Simulation summary

r2SCAN predicts that magnesium boron nitride [P63/m] has an electronic permittivity of 4.76, an ionic permittivity of 7.22, a refractive index of 2.18, a birefringence of 0.241, a reflectance below the gap of 0.138 and an electronic polarisability of 9.37 Å³ per formula unit.

HSE06 gives MgVP4O12 [C2/c] an electronic permittivity of 2.54, a refractive index of 1.59, a birefringence of 0.018, a reflectance below the gap of 0.052 and an electronic polarisability of 17.6 Å³ per formula unit.

r2SCAN+U+rVV10 and HSE06 gives AgCoF6 [P-1] an electronic permittivity of 3.40, an ionic permittivity of 3.61, a refractive index of 1.84, a birefringence of 0.355, a reflectance below the gap of 0.088 and an electronic polarisability of 10.6 Å³ per formula unit.

Measurements on GeS2 (amorphous) find a refractive index of 2.2 (at 589 nm). HSE06 predicts that germanium disulfide [I-42d] has an electronic permittivity of 5.07, a refractive index of 2.25, a birefringence of 0.037, a reflectance below the gap of 0.148 and an electronic polarisability of 9.99 Å³ per formula unit.

r2SCAN and r2SCAN+rVV10 predicts that FeC6N6H4 [P21/c] has an electronic permittivity of 2.78, an ionic permittivity of 1.92, a refractive index of 1.67, a birefringence of 0.061, a reflectance below the gap of 0.062 and an electronic polarisability of 19.6 Å³ per formula unit.

r2SCAN gives LaCuW2O8 [P-1] an electronic permittivity of 4.90, an ionic permittivity of 10.0, a refractive index of 2.21, a birefringence of 0.277, a reflectance below the gap of 0.143 and an electronic polarisability of 22.0 Å³ per formula unit.

HSE06 gives Na2PtO2 [Immm] an electronic permittivity of 3.83, a refractive index of 1.96, a birefringence of 0.384, a reflectance below the gap of 0.105 and an electronic polarisability of 7.84 Å³ per formula unit.

r2SCAN gives Ta2NiRuSn2 [I-42d] an electronic permittivity of 21.3, an ionic permittivity of 9.07, a refractive index of 4.62, a birefringence of 0.005, a reflectance below the gap of 0.415 and an electronic polarisability of 23.3 Å³ per formula unit.

r2SCAN+rVV10 and HSE06 gives CuAuF5 [C2/c] an electronic permittivity of 2.78, an ionic permittivity of 2.49, a refractive index of 1.67, a birefringence of 0.226, a reflectance below the gap of 0.062 and an electronic polarisability of 8.09 Å³ per formula unit.

r2SCAN and r2SCAN+rVV10 gives Ca3TeS2 [P-3m1] an electronic permittivity of 5.21, an ionic permittivity of 6.03, a refractive index of 2.28, a birefringence of 0.038, a reflectance below the gap of 0.153 and an electronic polarisability of 21.5 Å³ per formula unit.

r2SCAN+U and HSE06 gives HfTaMoO6 [P-31c] an electronic permittivity of 4.94, an ionic permittivity of 16.8, a refractive index of 2.22, a birefringence of 0.149, a reflectance below the gap of 0.144 and an electronic polarisability of 14.7 Å³ per formula unit.

HSE06 gives GdRuO4 [P-1] an electronic permittivity of 7.26, a refractive index of 2.69, a birefringence of 0.290, a reflectance below the gap of 0.210 and an electronic polarisability of 11.9 Å³ per formula unit.

HSE06 predicts that In6IrO12 [R-3] has an electronic permittivity of 5.62, a refractive index of 2.37, a birefringence of 0.150, a reflectance below the gap of 0.165 and an electronic polarisability of 33.7 Å³ per formula unit.

r2SCAN+U and HSE06 gives Ga4V2O9 [P-3c1] an electronic permittivity of 4.30, an ionic permittivity of 18.4, a refractive index of 2.07, a birefringence of 0.071, a reflectance below the gap of 0.122 and an electronic polarisability of 18.5 Å³ per formula unit.

r2SCAN predicts that S12A7 [I-4] (remark: has imaginary modes) has an electronic permittivity of 2.70, a refractive index of 1.64, a birefringence of 0.012, a reflectance below the gap of 0.059, an electronic polarisability of 80.6 Å³ per formula unit and a highest polar longitudinal frequency of 914 cm-1.

r2SCAN+U and HSE06 predicts that SrMnSeO6 [P312] has an electronic permittivity of 3.96, an ionic permittivity of 6.62, a refractive index of 1.99, a birefringence of 0.370, a reflectance below the gap of 0.110 and an electronic polarisability of 13.4 Å³ per formula unit.

HSE06 predicts that AgScCr2O8 [I-4m2] has an electronic permittivity of 4.89, a refractive index of 2.21, a birefringence of 0.108, a reflectance below the gap of 0.142 and an electronic polarisability of 19.9 Å³ per formula unit.

r2SCAN and HSE06 gives BaMnO2Se [Cmcm] an electronic permittivity of 4.67, an ionic permittivity of 5.72, a refractive index of 2.16, a birefringence of 0.191, a reflectance below the gap of 0.135 and an electronic polarisability of 13.6 Å³ per formula unit.

r2SCAN gives SrAgTeF [P4/nmm] an electronic permittivity of 5.67, an ionic permittivity of 7.69, a refractive index of 2.38, a birefringence of 0.285, a reflectance below the gap of 0.167 and an electronic polarisability of 13.2 Å³ per formula unit.

HSE06 gives Cu2MgSiSeS3 [Cm] an electronic permittivity of 5.71, a refractive index of 2.39, a birefringence of 0.085, a reflectance below the gap of 0.168 and an electronic polarisability of 22.6 Å³ per formula unit.

r2SCAN and r2SCAN+rVV10 predicts that Ge2SeS [P21/m] has an electronic permittivity of 11.8, an ionic permittivity of 7.07, a refractive index of 3.44, a birefringence of 0.154, a reflectance below the gap of 0.302 and an electronic polarisability of 16.7 Å³ per formula unit.

r2SCAN+U and HSE06 gives Ca4MgNi3Si8O24 [C2] an electronic permittivity of 2.98, an ionic permittivity of 5.19, a refractive index of 1.73, a birefringence of 0.037, a reflectance below the gap of 0.071 and an electronic polarisability of 41.5 Å³ per formula unit.

HSE06 gives Na3Al(HPO4)(PO4)(OH) [C2/m] an electronic permittivity of 2.28, a refractive index of 1.51, a birefringence of 0.032, a reflectance below the gap of 0.041 and an electronic polarisability of 13.4 Å³ per formula unit.

HSE06 predicts that BaLaAgTeS2 [Cmcm] has an electronic permittivity of 5.64, a refractive index of 2.37, a birefringence of 0.183, a reflectance below the gap of 0.166 and an electronic polarisability of 26.3 Å³ per formula unit.